DFT results

1. P-4m2 Ga<sub>2</sub>AsP(100) [zincblende (110)] on P-3m1 BaMg<sub>2</sub>As<sub>2</sub>(0001): r2SCAN+rVV10 with HSE06 band edges valence band discontinuity ΔE<sub>v</sub> (positive if higher in the film) 0.270 eV, conduction band discontinuity ΔE<sub>c</sub> (positive if higher in the film) 0.456 eV
2. R-3 CrGeTe<sub>3</sub>(0001) on I4/mcm BaTe<sub>2</sub>(101): r2SCAN+rVV10 with HSE06 band edges valence band discontinuity ΔE<sub>v</sub> (positive if higher in the film) 0.00768 eV
3. P3221 SiO2(10-10) on 4H SiC(11-20): r2SCAN+rVV10 with HSE06 band edges valence band discontinuity ΔE<sub>v</sub> (positive if higher in the film) -2.97 eV, conduction band discontinuity ΔE<sub>c</sub> (positive if higher in the film) 1.75 eV
4. P2<sub>1</sub>3 ZrOS(100) on F-43m GaAs(100), fit 2: r2SCAN+rVV10 with HSE06 band edges valence band discontinuity ΔE<sub>v</sub> (positive if higher in the film) -2.03 eV, conduction band discontinuity ΔE<sub>c</sub> (positive if higher in the film) 0.145 eV
5. I-42d CuAlSe<sub>2</sub>(110) on I-42d CuGaS<sub>2</sub>(110): r2SCAN+rVV10 with HSE06 band edges valence band discontinuity ΔE<sub>v</sub> (positive if higher in the film) 0.139 eV, conduction band discontinuity ΔE<sub>c</sub> (positive if higher in the film) 0.265 eV
6. Pbam PbZrO<sub>3</sub>(001) on P2<sub>1</sub>3 ZrOS(100): r2SCAN+rVV10 with HSE06 band edges valence band discontinuity ΔE<sub>v</sub> (positive if higher in the film) -0.912 eV, conduction band discontinuity ΔE<sub>c</sub> (positive if higher in the film) -0.861 eV
7. Ia-3 Y<sub>2</sub>O<sub>3</sub>(110) on P3<sub>1</sub>21 Te(10-10): r2SCAN+rVV10 with HSE06 band edges valence band discontinuity ΔE<sub>v</sub> (positive if higher in the film) -2.52 eV, conduction band discontinuity ΔE<sub>c</sub> (positive if higher in the film) 2.75 eV
8. I-42d CdGeAs<sub>2</sub>(100) on P6<sub>3</sub>mc ZnO(10-10): r2SCAN+rVV10 with HSE06 band edges valence band discontinuity ΔE<sub>v</sub> (positive if higher in the film) 1.95 eV, conduction band discontinuity ΔE<sub>c</sub> (positive if higher in the film) -0.122 eV
9. P4<sub>2</sub>/nmc ZrO<sub>2</sub>(001) on Fm-3m ScN(100): r2SCAN+rVV10 with HSE06 band edges valence band discontinuity ΔE<sub>v</sub> (positive if higher in the film) -3.11 eV, conduction band discontinuity ΔE<sub>c</sub> (positive if higher in the film) 1.66 eV
10. P-3m1 BaMg<sub>2</sub>As<sub>2</sub>(0001) on I4/mmm Nd<sub>2</sub>O<sub>2</sub>Te(101), fit 2: r2SCAN+rVV10 with HSE06 band edges (remark: 4f levels left out) valence band discontinuity ΔE<sub>v</sub> (positive if higher in the film) 0.584 eV, conduction band discontinuity ΔE<sub>c</sub> (positive if higher in the film) -0.0149 eV
11. P63/mmc K3As(0001) on I41/amd BaCu2O2(100): r2SCAN+rVV10 with HSE06 band edges valence band discontinuity ΔE<sub>v</sub> (positive if higher in the film) 1.35 eV, conduction band discontinuity ΔE<sub>c</sub> (positive if higher in the film) -0.506 eV
12. Fdd2 Ba3P4(010) on P21/c La2SiO5(10-1): r2SCAN+rVV10 with HSE06 band edges valence band discontinuity ΔE<sub>v</sub> (positive if higher in the film) 3.19 eV, conduction band discontinuity ΔE<sub>c</sub> (positive if higher in the film) -1.98 eV
13. Cc Cu<sub>2</sub>GeSe<sub>3</sub>(010) on P31c Si<sub>3</sub>N<sub>4</sub>(10-10): r2SCAN+rVV10 with HSE06 band edges valence band discontinuity ΔE<sub>v</sub> (positive if higher in the film) 1.17 eV, conduction band discontinuity ΔE<sub>c</sub> (positive if higher in the film) -4.49 eV
14. I4<sub>1</sub>/a CaWO<sub>4</sub>(001) on Cmcm Ta<sub>3</sub>N<sub>5</sub>(110): r2SCAN+rVV10 with HSE06 band edges valence band discontinuity ΔE<sub>v</sub> (positive if higher in the film) -2.16 eV, conduction band discontinuity ΔE<sub>c</sub> (positive if higher in the film) 1.18 eV
15. I4mm Pb2ZrTiO6(110) [perovskite (100)] on P-4m2 InGaP2(100) [zincblende (110)], fit 3: r2SCAN+rVV10 with HSE06 band edges valence band discontinuity ΔE<sub>v</sub> (positive if higher in the film) -1.94 eV
16. Fm-3m SrF<sub>2</sub>(111) on R3m Sb<sub>2</sub>TeSe<sub>2</sub>(0001), fit 2: r2SCAN+rVV10 with HSE06 band edges valence band discontinuity ΔE<sub>v</sub> (positive if higher in the film) -4.53 eV, conduction band discontinuity ΔE<sub>c</sub> (positive if higher in the film) 4.04 eV
17. K₂Te(111)/Tl₂PtCl₆(111) heterojunction: r2SCAN+rVV10 with HSE06 band edges valence band discontinuity ΔE<sub>v</sub> (positive if higher in the film) 1.74 eV, conduction band discontinuity ΔE<sub>c</sub> (positive if higher in the film) 1.97 eV
18. R-3m CuCrO<sub>2</sub>(01-12) on P-4m2 InGaP<sub>2</sub>(100) [zincblende (110)]: r2SCAN+rVV10 with HSE06 band edges valence band discontinuity ΔE<sub>v</sub> (positive if higher in the film) -0.598 eV, conduction band discontinuity ΔE<sub>c</sub> (positive if higher in the film) 0.882 eV
19. Ia-3 Dy<sub>2</sub>O<sub>3</sub>(110) on Fm-3m ZrO<sub>2</sub>(110): r2SCAN+rVV10 with HSE06 band edges (remark: 4f levels left out) valence band discontinuity ΔE<sub>v</sub> (positive if higher in the film) -0.457 eV, conduction band discontinuity ΔE<sub>c</sub> (positive if higher in the film) 0.0395 eV
20. P4/nmm SrHCl(001) on P6<sub>3</sub>/mmc MoSe<sub>2</sub>(0001), fit 2: r2SCAN+rVV10 with HSE06 band edges valence band discontinuity ΔE<sub>v</sub> (positive if higher in the film) -1.57 eV, conduction band discontinuity ΔE<sub>c</sub> (positive if higher in the film) 2.07 eV
21. Pm-3m KZnF<sub>3</sub>(100) on P-4m2 CdZnTe<sub>2</sub>(001) [zincblende (100)]: r2SCAN+rVV10 with HSE06 band edges valence band discontinuity ΔE<sub>v</sub> (positive if higher in the film) -3.66 eV, conduction band discontinuity ΔE<sub>c</sub> (positive if higher in the film) 1.19 eV
22. Pnnm In<sub>4</sub>Te<sub>3</sub>(100) on R-3m La<sub>2</sub>GeI<sub>2</sub>(0001): r2SCAN+rVV10 with HSE06 band edges valence band discontinuity ΔE<sub>v</sub> (positive if higher in the film) 0.405 eV, conduction band discontinuity ΔE<sub>c</sub> (positive if higher in the film) 0.236 eV
23. Cm AlGa<sub>3</sub>N<sub>4</sub>(010) [wurtzite (11-20)] on I4<sub>1</sub>/amd ZrSiO<sub>4</sub>(110): r2SCAN+rVV10 with HSE06 band edges valence band discontinuity ΔE<sub>v</sub> (positive if higher in the film) 2.47 eV, conduction band discontinuity ΔE<sub>c</sub> (positive if higher in the film) -0.283 eV
24. C2/c YNbO<sub>4</sub>(010) on P2/c LuTaO<sub>4</sub>(010): r2SCAN+rVV10 with HSE06 band edges valence band discontinuity ΔE<sub>v</sub> (positive if higher in the film) 0.124 eV, conduction band discontinuity ΔE<sub>c</sub> (positive if higher in the film) -0.400 eV